Crystal  System  Method  Remark  Result
the reaction Ru(acac)2* → Ru(CH3C(O)CHC(CH2)O)(acac)* + H* on Ru(0001)  acac: acetylacetonate  harmonic transition-state theory on rev-vdW-DF2  this method missed its lab check on barriers  log10 of the rate constant of the forward reaction in s⁻¹ at 200 °C 11.9; log10 of the rate constant of the forward reaction in s⁻¹ at 300 °C 12.1; log10 of the rate constant of the forward reaction in s⁻¹ at 400 °C 12.3; log10 of the backward rate constant in site⁻¹ s⁻¹ at 300 °C and unit coverages 4.9
breakdown of Al(CH3)I already adsorbed on molybdenum (110) into AlI* and CH3*  -  harmonic transition-state theory on optB88-vdW//rev-vdW-DF2  the same calculation in rev-vdW-DF2 missed its lab check on barriers; an adsorbate has partly split; a pose with a barely broken bond is lower; no saddle, as the path falls straight to the products  log10 of the rate constant of the forward reaction in s⁻¹ at 200 °C -0.3; log10 of the rate constant of the forward reaction in s⁻¹ at 300 °C 1.8; log10 of the rate constant of the forward reaction in s⁻¹ at 400 °C 3.2